Computed values

Ge3SnSi2N8 (Pm) was studied in GGA-PBEsol, where its energy of mixing ΔE_mix (reference states: Ge3Si3N8 and Ge3Sn3N8, both in space group Pm) equals 43.62 meV atom⁻¹. Ge3Sn2SiN8 (Pm) was studied in PBEsol+D3, where its energy of mixing ΔE_mix (reference states: Ge3Si3N8 and Ge3Sn3N8, both in space group Pm) equals 17.43 meV atom⁻¹.